First-principles data

Calculations on orthorhombic GaAuFr (Cmce, no. 64) with r²SCAN yield an occupation n_5d per Au atom of 9.7, a DOS-weighted average of E − EF over occupied Au 5d states of -4.52 eV, an occupation n_4s per Ga atom of 1.4, a DOS-weighted average of E − EF over occupied Ga 4s states of -6.35 eV, an occupation n_4p per Ga atom of 2.5 and a DOS-weighted average of E − EF over occupied Ga 4p states of -2.60 eV.
With r²SCAN, we obtain for orthorhombic WNbKO₆ (Ima2, no. 46) an occupation n_3p per K atom of 6.0, an occupied K 3p band center relative to the valence band maximum of -11.54 eV, an occupation n_4d per Nb atom of 2.5, an occupied Nb 4d band center relative to the valence band maximum of -3.27 eV, an occupation n_5d per W atom of 3.0 and an occupied W 5d band center relative to the valence band maximum of -3.97 eV.
Calculations on trigonal Ba₃Ge₆O₁₂N₂ (P3̄, no. 147) with r²SCAN yield an occupation n_5p per Ba atom of 5.9, an occupied Ba 5p band center relative to the valence band maximum of -10.21 eV, an occupation n_4s per Ge atom of 0.6, an occupied Ge 4s band center relative to the valence band maximum of -7.26 eV, an occupation n_4p per Ge atom of 1.0 and an occupied Ge 4p band center relative to the valence band maximum of -3.98 eV.
With r²SCAN, we obtain for hexagonal Co₃VSc₂ (P6₃/mmc, no. 194) an occupation n_3d per Sc atom of 2.0, a DOS-weighted average of E − EF over occupied Sc 3d states of -2.01 eV, an occupation n_3d per V atom of 4.0, a DOS-weighted average of E − EF over occupied V 3d states of -2.01 eV, an occupation n_3d per Co atom of 7.9 and a DOS-weighted average of E − EF over occupied Co 3d states of -1.94 eV.
With r²SCAN, we obtain for tetragonal GaCoSc₂C (P4/mmm, no. 123) an occupation n_4p per Ga atom of 2.6, a DOS-weighted average of E − EF over occupied Ga 4p states of -2.21 eV, an occupation n_2p per C atom of 3.5 and a DOS-weighted average of E − EF over occupied C 2p states of -3.63 eV.
With r²SCAN, we obtain for RbNbV2O8 (Pnma) an occupation n_2p per O atom of 4.8 and an occupied O 2p band center relative to the valence band maximum of -1.92 eV.
With r²SCAN, we obtain for orthorhombic Sn₄PdY₂ (Amm2, no. 38) an occupation n_5p per Sn atom of 2.8 and a DOS-weighted average of E − EF over occupied Sn 5p states of -2.92 eV.
With r²SCAN, we obtain for Lu3Ru2Ge3 (Cmcm) an occupation n_4s per Ge atom of 1.3, a DOS-weighted average of E − EF over occupied Ge 4s states of -9.13 eV, an occupation n_4p per Ge atom of 2.9 and a DOS-weighted average of E − EF over occupied Ge 4p states of -3.19 eV.
Calculations on trigonal PtFe₂Sr₃O₉ (P3̄m1, no. 164) with r2SCAN+U yield an occupation n_3d per Fe atom of 5.6, a DOS-weighted average of E − EF over occupied Fe 3d states of -6.11 eV, an occupation n_5d per Pt atom of 7.3, a DOS-weighted average of E − EF over occupied Pt 5d states of -4.73 eV, an occupation n_2p per O atom of 5.1 and a DOS-weighted average of E − EF over occupied O 2p states of -2.91 eV.
With r2SCAN+rVV10, we obtain for triclinic PuBr₃F (P1, no. 1) an occupation n_2p per F atom of 5.4 and an occupied F 2p band center relative to the valence band maximum of -4.63 eV.
With r²SCAN, we obtain for tetragonal GaRh₂CaSi (P4/nmm, no. 129) an occupation n_3p per Si atom of 2.9 and a DOS-weighted average of E − EF over occupied Si 3p states of -3.88 eV.
Calculations on trigonal Nb₂GdK₃O₈ (P3̄m1, no. 164) with r²SCAN yield an occupation n_4d per Nb atom of 2.7, an occupied Nb 4d band center relative to the valence band maximum of -2.57 eV, an occupation n_2p per O atom of 4.9 and an occupied O 2p band center relative to the valence band maximum of -1.40 eV.
Calculations on Li3PaHf2Se6 (C2/m) with r²SCAN yield an occupation n_6d per Pa atom of 2.7, an occupation n_5f per Pa atom of 1.9, a DOS-weighted average of E − EF over occupied Pa 5f states of -1.21 eV, an occupation n_5d per Hf atom of 2.9, an occupation n_4p per Se atom of 4.7 and a DOS-weighted average of E − EF over occupied Se 4p states of -4.25 eV.
With r2SCAN+rVV10, we obtain for orthorhombic BiPtBaAs (Cmcm, no. 63) an occupation n_5p per Ba atom of 6.0, a DOS-weighted average of E − EF over occupied Ba 5p states of -13.81 eV, an occupation n_5d per Pt atom of 9.0, a DOS-weighted average of E − EF over occupied Pt 5d states of -3.61 eV, an occupation n_6s per Bi atom of 1.8 and a DOS-weighted average of E − EF over occupied Bi 6s states of -11.05 eV.
Calculations on monoclinic CrMnKSe₃ (P2₁/m, no. 11) with r²SCAN yield an occupation n_4p per Se atom of 4.8 and an occupied Se 4p band center relative to the valence band maximum of -2.79 eV.
With r²SCAN, we obtain for monoclinic In₃Pt₂Ba (C2/m, no. 12) an occupation n_5p per Ba atom of 5.9, a DOS-weighted average of E − EF over occupied Ba 5p states of -13.50 eV, an occupation n_5d per Pt atom of 9.1, a DOS-weighted average of E − EF over occupied Pt 5d states of -3.06 eV, an occupation n_5s per In atom of 1.2 and a DOS-weighted average of E − EF over occupied In 5s states of -5.74 eV.